{"compound": "Pt4Rh4W(001) surface", "space_group": "#139", "system": "7.8 Å thick film", "method": "optPBE-vdW", "mean density of states in a window of roughly ±0.2 eV centred on EF [states/eV per atom]": 1.137}
{"compound": "Zn3ZrY2", "space_group": "#164", "method": "AM05", "mean density of states in a window of roughly ±0.2 eV centred on EF [states/eV per atom]": 1.034}
{"compound": "Ni3P(001) surface", "space_group": "#63", "system": "13.1 Å thick film", "method": "HSE06", "mean density of states in a window of roughly ±0.2 eV centred on EF [states/eV per atom]": 0.371}
{"compound": "CoNbGe2", "space_group": "P4/nmm", "system": "(100) surface, 12.9 Å film", "method": "HSE03", "mean density of states in a window of roughly ±0.2 eV centred on EF [states/eV per atom]": 0.375}
{"compound": "AuNi3Sn3", "space_group": "Cm", "system": "(010) surface, 10.0 Å film", "method": "r2SCAN+rVV10", "mean density of states in a window of roughly ±0.2 eV centred on EF [states/eV per atom]": 0.603}
{"compound": "Ni2MgAs", "space_group": "#63", "method": "PBEsol", "mean density of states in a window of roughly ±0.2 eV centred on EF [states/eV per atom]": 0.478}
{"compound": "InAu2Tm2", "space_group": "#127", "method": "SCAN+rVV10", "mean density of states in a window of roughly ±0.2 eV centred on EF [states/eV per atom]": 1.425, "spin polarization near the Fermi level [%]": -58.84, "largest atomic spin magnetic moment [Bohr magnetons]": 1.626}
{"compound": "Cu9Ag(110) surface", "space_group": "#83", "system": "12.2 Å thick film", "method": "r2SCAN", "remark": "doubtful", "mean density of states in a window of roughly ±0.2 eV centred on EF [states/eV per atom]": 0.284}
{"compound": "AlCo2YC(100) surface", "space_group": "#63", "system": "3.8 Å thick film", "method": "r2SCAN", "remark": "doubtful", "mean density of states in a window of roughly ±0.2 eV centred on EF [states/eV per atom]": 0.768}
{"compound": "In2PdZr(001) surface", "space_group": "#63", "system": "13.9 Å thick film", "method": "LDA", "mean density of states in a window of roughly ±0.2 eV centred on EF [states/eV per atom]": 0.631}
{"compound": "ScGe3(001) surface", "space_group": "#63", "system": "9.5 Å thick film", "method": "PBEsol", "mean density of states in a window of roughly ±0.2 eV centred on EF [states/eV per atom]": 0.485}
{"compound": "NiRu3(11-20) surface", "space_group": "#187", "system": "6.7 Å thick film", "method": "optB86b-vdW", "mean density of states in a window of roughly ±0.2 eV centred on EF [states/eV per atom]": 1.461}
{"compound": "VHf2CN2(11-20) surface", "space_group": "#156", "system": "4.7 Å thick film", "method": "PBEsol", "mean density of states in a window of roughly ±0.2 eV centred on EF [states/eV per atom]": 0.618}
{"compound": "RuKO3", "space_group": "#166", "method": "r2SCAN", "mean density of states in a window of roughly ±0.2 eV centred on EF [states/eV per atom]": 0.502}
{"compound": "NiB", "space_group": "Pnma", "system": "(001) surface, 11.8 Å film", "method": "BEEF-vdW", "mean density of states in a window of roughly ±0.2 eV centred on EF [states/eV per atom]": 0.415}
{"compound": "Ti4SiC2Sb(11-20) surface", "space_group": "#187", "system": "4.7 Å thick film", "method": "HSE06", "mean density of states in a window of roughly ±0.2 eV centred on EF [states/eV per atom]": 0.395}
{"compound": "Pt2MnSc", "space_group": "#139", "method": "TM", "mean density of states in a window of roughly ±0.2 eV centred on EF [states/eV per atom]": 0.438, "average electron speed at the Fermi level [10⁵ m/s]": 4.929, "spin polarization near the Fermi level [%]": -37.12, "largest atomic spin magnetic moment [Bohr magnetons]": 3.900}
{"compound": "MoWTa(110) surface", "space_group": "#107", "system": "13.5 Å thick film", "method": "MS-PBEl", "mean density of states in a window of roughly ±0.2 eV centred on EF [states/eV per atom]": 0.615}
{"compound": "Zn2Ca2Sr", "space_group": "#139", "method": "LDA", "mean density of states in a window of roughly ±0.2 eV centred on EF [states/eV per atom]": 1.002}
{"compound": "RhV4(001) surface", "space_group": "#12", "system": "13.1 Å thick film", "method": "HISS", "mean density of states in a window of roughly ±0.2 eV centred on EF [states/eV per atom]": 0.566}
{"compound": "FeNbGe(010) surface", "space_group": "#62", "system": "5.7 Å thick film", "method": "r2SCAN", "mean density of states in a window of roughly ±0.2 eV centred on EF [states/eV per atom]": 0.753}
{"compound": "BiAu2Mg(110) surface", "space_group": "#123", "system": "12.1 Å thick film", "method": "HSE06", "remark": "doubtful", "mean density of states in a window of roughly ±0.2 eV centred on EF [states/eV per atom]": 0.257}
{"compound": "Al2Ni", "system": "(100) film, thickness ≈ 8 Å, indexed as {100} in the underlying tetragonal cell, Ga substituted for the outermost Al", "method": "LDA", "remark": "doubtful", "mean density of states in a window of roughly ±0.2 eV centred on EF [states/eV per atom]": 0.368}
{"compound": "PdSr2Ba3(100) surface", "space_group": "#71", "system": "8.7 Å thick film", "method": "HSE06", "mean density of states in a window of roughly ±0.2 eV centred on EF [states/eV per atom]": 0.839}